First-principles data

trigonal GeSb$_4$Se$_7$ (P$\bar{3}$m1), +1% axial strain in the [1$\bar{1}$00] direction
functional: r2SCAN+rVV10
mean transverse strain: -0.314 %

rhombohedral InAl$_6$P$_7$ (R3m), -1% axial strain in the [11$\bar{2}$0] direction
functional: hybrid DFT (HSE06)
mean transverse strain: 0.251 %